Simulation summary

The substitutional-interstitial Mn-O pair (Mn on the Rh site) in Rh (#225) (108-site supercell, 1.81 Å apart, sharing no host neighbours, O beside 3 Rh) was studied in r2SCAN meta-GGA (remark: not checked against measurements), where its binding energy (positive for attraction) equals 0.611 eV. The H-O pair (interstitial H and interstitial O) in Co (Fm-3m) (108-site supercell, 2.52 Å apart, sharing 2 host neighbours, H beside 6 Co, O beside 6 Co) was studied in RPBE on rescaled r²SCAN geometries (remark: not checked against measurements), where its binding energy (positive for attraction) equals 0.013 eV. The substitutional-interstitial Si-C pair (Si on the Mo site) in Mo (#229) (108-site supercell) was studied in r2SCAN meta-GGA (remark: not checked against measurements; the interaction reaches far, so further shells and periodic images may matter), where its E_bind for the most energetically favourable geometry found (positive if bound) equals 0.668 eV. Within r2SCAN meta-GGA, the O_Ir–S_Ir defect pair, with both O and S off-center, in Ir (#225) (108-site supercell, 5.41 Å apart, on lattice sites 4.72 Å apart, sharing no host neighbours, O beside 3 Ir, S beside 4 Ir) (remark: this method missed its lab check on indium's pairs in Cu and Ag; may include binding to the vacancies beside the guests) is found to have a binding energy (positive for attraction) of 0.035 eV. Within RPBE on rescaled r²SCAN geometries, the W-O pair (W on Ru's site and interstitial O) in Ru (P63/mmc) (96-site supercell, 2.81 Å apart, sharing 3 host neighbours, O beside 4 Ru) (remark: not checked against measurements; the interaction reaches far, so further shells and periodic images may matter) is found to have a binding energy (positive for attraction) of -0.092 eV.